DFT results

[r2SCAN+U shifted to the HSE06 gap] AgV2(PO4)3 (R-3c): theoretical excess of the optical onset over the energy gap = 0.03 eV, direct absorption onset at α = 10 μm⁻¹ = 2.55 eV, direct absorption coefficient at 589 nm = 0.00 per μm, ideal solar cell efficiency for a 0.5 μm thick absorber with direct absorption only = 12.0 %
[r2SCAN] Zn6GaAl12 (R-3): number of electrons in occupied 3p states per Al atom = 2.4, DOS-weighted average of E − EF over occupied Al 3p states = -4.54 eV
[r2SCAN shifted to the HSE06 gap] Rb3BaZn2F9 (P-3m1): ordinary-ray index of refraction at a wavelength of 589 nm = 1.48, index of refraction along c at a wavelength of 589 nm = 1.49
[r2SCAN] delafossite LuAgO2 (R-3m): bulk modulus K = 123 GPa